Computed values

Compound & Space group & System & Method & Remark & Result \\
\hline
titanium(III) nitride (TiN) & Fm$\bar{3}$m & vacancy-mediated migration of In, on N's site, paired with a vacancy of N & PBEsol on r2SCAN geometries & not checked against measurements; an upper bound; activation energies built on it missed their lab check & barrier to long-range 3D migration 3.17 eV; energy of the highest solute–vacancy exchange transition state above the lowest-energy solute–vacancy pair 1.59 eV \\
hexagonal gallium mononitride & - & Mn$_{\mathrm{Ga}}$-Zn$_{\mathrm{Ga}}$ associate, charge +1, spin 1, about Cs symmetry, nucleus: Ga with 4 N at 1.90 to 2.04 Å, 3.22 Å from the atom with the most spin, mean of 2 alike & HSE06 & the isotropic part lacks core polarization & isotropic hf interaction constant a of ⁶⁹Ga 24.9 MHz; Ga-69 dipolar hyperfine constant A$_{dip}$ (A∥ = A$_{iso}$ + 2A_dip) 1.71 MHz \\
a free-standing (100) film of 6 cation layers cut from α-PbO2-type (Pbcn) TiO2 & - & indexed on a 4.5 × 5.5 × 4.9 Å cell, with 1 HF taken up on each face per 27 Å² cell & one-shot HSE06 on r2SCAN+rVV10 orbitals and geometries & not checked against measurements; sensitive to the arrangement of H; one-shot gaps come out too wide in this compound; the k-mesh can miss a band edge & electron affinity averaged over both surfaces 4.33 eV; calculated E$_{gap}$ (counting any surface states) 4.65 eV \\
gaseous PdCp(OH) & - & name: (cyclopentadienyl)(hydroxo)palladium & G0W0@ωB97X-D3(BJ)//ωB97X-D3(BJ) & not checked against measurements; a ground state's spin is unsure & binding energy of occupied level 13, counted from the highest, with levels of like energy grouped 13.5 eV; binding energy of occupied level 14, counted from the highest, with levels of like energy grouped 13.7 eV; binding energy of occupied level 15, counted from the highest, with levels of like energy grouped 14.2 eV; binding energy of occupied level 16, counted from the highest, with levels of like energy grouped 14.4 eV; binding energy of occupied level 17, counted from the highest, with levels of like energy grouped 15.2 eV; binding energy of occupied level 18, counted from the highest, with levels of like energy grouped 18.0 eV \\
gas-phase silylation Ni(dmap)2 + Si2H6 → Ni(SiH3)(dmap) + SiH3OCH(CH2N(CH3)2)(CH3) & - & dmap: 1-dimethylamino-2-propoxide & r2SCAN-D4//ωB97X-D3(BJ) & not checked against measurements & ΔH$_{rxn}$ at 298 K 64.5 kJ/mol \\
a shorted capacitor of polar (Pca21) Hf0.5Zr0.5O2 (001) between Ta-ended TaN(111) electrodes & - & 8 cation planes thick, ordered alloy, rock-salt TaN strained to fit the film, abrupt single-domain model, polarization counted from cubic fluorite, with 1/2 F added for each outermost cation at its top interface, polarized away from the top interface & TASK on r2SCAN+rVV10 geometries & the same calculation in HSE06 missed its lab check; an electrode reconstructed & electron injection barrier at the electrode from which the polarization points away 1.65 eV; electron injection barrier at the electrode to which the polarization points 2.14 eV; φ$_{Bp}$ at the interface where P points from the electrode into the film 3.71 eV; p-type Schottky barrier with polarisation pointing towards the interface 3.21 eV \\
amorphous In-Zn oxide (In:Zn = 2:1) & - & O atom (bonded to 4 In and 1 Zn; to 4 In without the defect; 3.98 Å from the defect) at interstitial H (charge -1; as a hydroxyl; nearest metals Zn at 2.5 Å, Zn at 2.7 Å, In at 2.7 Å, In at 3.0 Å and In at 3.0 Å) & LAK on r2SCAN geometries & such values missed their lab check; a learned potential made the glass; the structure isn't a minimum in HSE06; it may ionize in a larger cell; metals trap two of the electrons, and in HSE06 such forms are almost never as stable as charge +1; includes a lasting rearrangement of the glass & ¹⁷O NMR quadrupolar coupling parameter C_Q 1.43 MHz \\
InP(110) (clean surface) & - & surface P atom (bonded to H and 3 In; 0.4 Å below the adsorbate-free surface's top heavy atom) beside the adsorbed product of the step H2S → SH* + H* (H2S dissociates at a bond to H), coverage 0.68 per nm² & r2SCAN on r2SCAN+rVV10 geometries & the product may have lower forms & net Bader charge of the phosphorus atom in the ground state -0.17 e; P Bader charge (core-hole state, incl. hole charge) -0.53 e \\
4H-SiC(0001), with one H on each top Si atom & - & band of the symmetric C-H stretch of CH3 bonded to N (6 modes per cell) at the reacting site after the step Si-H* + Hf(NMe2)4 → Si-Hf(NMe2)3* + HNMe2, 1.0 nm² cell & rev-vdW-DF2 & not checked against measurements; the product may have lower forms & out-of-plane IR intensity per cell 45 km/mol \\
hexagonal lanthanum sesquioxide & - & Si$_{\mathrm{La}}$ defect, net spin 0 μB at charge +1 and 1 μB at charge 0 & HISS & one charge is never the lowest (negative U); depends on the cell's size; such values missed their lab check & E$_{rel}$ (q = +1, from the q = 0 geometry) 1.13 eV; Huang–Rhys S of the final charge state +1 after a vertical transition at the geometry of charge state 0 36; effective phonon energy at charge +1, +1/0 configuration coordinate 26 meV; effective phonon energy at charge 0, +1/0 configuration coordinate 26 meV \\
3R-moly disulfide & - & Sn$_{\mathrm{S}}$ defect, on the 3a site with 3 Mo neighbours at a mean 2.40 Å & DD-RSH-CAM & - & most positive stable charge 0.00 e \\
calcium difluoride (CaF$_{2}$) & Fm$\bar{3}$m & Ca-vacancy-assisted migration of Ca-site Sc, path: the lowest for long-range travel, charge -1 & PBEsol & not checked against measurements & lowest principal value of the migration dipole tensor, P$_{saddle}$ − ⟨P$_{ground}$⟩ with the ground state averaged over its orientations (positive when it dilates the lattice) 6.5 eV; middle eigenvalue of ΔP = P$_{saddle}$ − ⟨P$_{ground}$ state⟩, with ⟨ ⟩ the average over orientations (positive for lattice expansion) 13.3 eV; maximum eigenvalue of the elastic dipole difference P$_{saddle}$ − ⟨P$_{gs}$⟩, with ⟨ ⟩ the average over orientations (positive = expansive) 14.4 eV \\
homogeneous gas reaction in which MoBr$_{4}$ and SiCl$_{4}$ swap ligands to yield MoBr$_{3}$Cl and SiBrCl$_{3}$ & - & - & transition-state theory with Eckart tunneling on ωB97M-V//ωB97X-D3(BJ) & not checked against measurements; a lower saddle may exist & common logarithm of the high-pressure limiting rate coefficient in cm³ molecule⁻¹ s⁻¹ at 100 °C -30.6; common logarithm of the high-pressure limiting rate coefficient in cm³ molecule⁻¹ s⁻¹ at 200 °C -27.2; common logarithm of the high-pressure limiting rate coefficient in cm³ molecule⁻¹ s⁻¹ at 300 °C -25.0; common logarithm of the high-pressure limiting rate coefficient in cm³ molecule⁻¹ s⁻¹ at 400 °C -23.4 \\
gaseous Mg(CF3)2 & - & name: bis(trifluoromethyl)magnesium & binary-encounter-Bethe (BEB) theory on G0W0 levels//ωB97X-D3(BJ) & this method missed its lab check & maximum total electron ionization cross section σ$_{max}$ 12.6 Å² \\
one gallium atom incorporated on the titanium sublattice of TiSi at 3.1 Å below the Si/Ti-terminated (210) face & - & axes b < c < a, Ga relaxes off the site & rev-vdW-DF2 & this method missed its lab check on pure metals & substitutional impurity formation energy (μ_Ga set by gaseous GaH$_{3}$ minus 3/2 H$_{2}$, μ_Ti by bulk solid Ti) 1.52 eV; segregation energy relative to the equivalent site 5.1 Å below the surface (negative if this site is favored) -0.54 eV \\
uncharged aqueous species [Ru(C$_{10}$H$_{13}$N$_{2}$O$_{8}$)(H$_{2}$O)] & - & octahedral, doublet, ligand bound by 2 amine N and 3 carboxyl O, protonated at carboxyl O; ligand, in any protonation state: ethylenediaminetetraacetate & ωB97M-V/SMD//B3LYP-D4 with no outer waters & - & HOMO energy level (E$_{HOMO}$) -9.083 eV; LUMO energy (may be a diffuse state) -0.885 eV; implicit-solvent free energy of solvation -229.3 kJ/mol; magnitude of the dipole moment 17.94 D \\
TiSi2 & Fddd & free-standing 0.62 nm thick (010) film, with a the shortest axis and c the longest, 9 atomic layers, both faces Si-terminated and cut 0.72 Å above the next Ti layer, with 4.9 F atoms/nm² adsorbed in an ordered layer on the top face, 300 K, current along [10-1] & r2SCAN & not checked against measurements & G$_{ball}$/W 1.90 G₀/nm; ballistic conductance per unit cross-sectional area 0.239 ×10¹⁵ S/m²; ballistic conductance per unit area normalised by its bulk value 0.410; σ/σ$_{bulk}$ (same constant τ) 0.170; ballistic conductance ratio G/G$_{clean}$ (same crystallographic direction) 0.514 \\
amorphous gallium zinc oxide with an atomic Ga:Zn ratio of 1:1 & - & Ga atom (with a share of the trapped electrons; neighbours O at 1.84, 1.97 and 2.02 Å; nearest metal Zn at 2.33 Å; 2.67 Å from the defect) at interstitial H (charge -1; as a hydroxyl; nearest metals Zn at 2.4 Å, Zn at 2.4 Å, Zn at 2.5 Å, Zn at 2.6 Å and Ga at 2.7 Å) & r2SCAN ΔSCF & not checked against measurements; a learned potential made the glass; metals trap two of the electrons; includes a lasting rearrangement of the glass; without the cell's charged background, about 0.2 eV higher per unit of positive charge & gallium 2p core-level binding energy minus its mean value in the film without defects -0.82 eV \\
amorphous SiOₓ with x = 1.5 (modelled as Si44O66) & - & reaction Si-Si + H2 → Si-H + H-Si of one molecule with one Si-Si bond, at one 2.34 Å bond picked as typical, with the attacked Si bonded to 2 O and 2 Si, and the leaving Si to 4 Si at angles of 96°, 97° and 104° to the bond, in the product & r2SCAN+rVV10 & the glass is a bond-switching model & QTAIM charge of the attacked Si center 2.27 e; Bader charge of the leaving silicon 0.92 e; Bader charge on the attacking H atom of the molecule -0.69 e; AIM charge on the hydrogen atom being transferred -0.60 e \\
decomposition of surface-bound Ni(CO) to Ni* and CO* on Al-terminated Ni$_{2}$Al$_{3}$ (10$\bar{1}$1) & - & - & rev-vdW-DF2 & - & Ni-C bond length in the transition state (breaking bond) 2.59 Å; TS imaginary mode frequency with a frozen slab (absolute value) 110 1/cm; net atomic Bader charges summed over the adsorbate in the transition state -2.45 e; ZPE difference between transition state and initial state -0.05 eV \\
BP:Mg (F-43m, [Mg] = 1.3×10²¹ cm⁻³, 3.12% of the B sublattice) & - & periodic array of neutral dopants, at the undoped r2SCAN lattice, no spin-orbit coupling & TASK on r2SCAN geometries & the same calculation in HSE06 missed its lab check & optical effective mass of the undoped host at the same hole concentration in the rigid-band approximation 0.374 mₑ; unscreened ħω_p (undoped host, rigid bands, same hole concentration) 2.22 eV \\
HfO$_{2}$/SiO$_{2}$ gate stack on Si(001) & - & O atom (bonded to 1 Si at 1.66 Å and 2 Hf at 2.14 to 2.44 Å; 1.7 Å from the defect's centre; 0.4 Å into the amorphous HfO2 from the SiO2/HfO2 interface nearest the channel's upper face) at an O vacancy (charge 0; 0.1 Å into the amorphous HfO2 from the SiO2/HfO2 interface nearest the channel's upper face) in a stack & PBEsol ΔSCF on HSE06 geometries & atoms' shifts narrowly missed their lab check; one small model of the interface; includes a wider rearrangement of the stack; atoms move off their sites; a final state kept from drawing electrons into an empty level; includes this model's interface dipole & ΔE$_{B}$(O 1s) relative to the average inside the defect-free amorphous SiO$_{2}$ on the upper channel surface -1.08 eV; ΔE$_{IS}$(O 1s) relative to the mean line in defect-free amorphous SiO$_{2}$ on the channel's upper face -0.12 eV; final-state contribution to the O 1s core-level shift, referenced to the mean line in the defect-free amorphous SiO$_{2}$ on the channel's upper face -0.96 eV \\
a-HfSiO$_{4}$ & - & reaction Si-O + H2S → Si-SH + H-O of one molecule with one Si-O bond, at one 1.66 Å bond picked as typical, with the attacked Si bonded to 4 O, and the leaving O to 1 Si and 2 Hf at angles of 100° and 101° to the bond, with the molecule beside it, before it reacts & r2SCAN+rVV10 & a learned potential made the glass & Si(attacked)–O(leaving) distance 1.66 Å; distance between the attacked Si and the S of the molecule 3.67 Å; S(molecule)–H(transferred) distance 1.34 Å; leaving O–transferred H separation 2.60 Å \\
W solute at the Σ9(114)[1$\bar{1}$0] STGB in fcc Ir & - & one solute atom per 1.25 nm² & RPBE & only its sign in r2SCAN was checked against measurements; the parted cell's thin grains changed as it relaxed & free-surface minus interface segregation energy per solute atom (Rice-Wang, negative = embrittling), with the solute at its as-cleaved surface site 0.82 eV \\